In-Zn-O in the amorphous phase (In:Zn at. ratio 5:1), In atom (bonded to 6 O; 3.99 Å from the defect) at interstitial H (charge -1; as H on metal; nearest metals In at 1.8 Å, In at 1.9 Å, In at 3.0 Å, In at 3.5 Å and Zn at 3.6 Å); r²SCAN (remark: not checked against measurements; a learned potential made the glass; usually not the lowest form at this charge; without the cell's charged background, about 0.2 eV higher per unit of positive charge; with the core hole its sign may differ); initial-state contribution to the In 1s binding energy shift from the average over In atoms in the defect-free film 0.15 eV; initial-state indium 1s core-electron binding energy minus that of the same atom without the defect 0.06 eV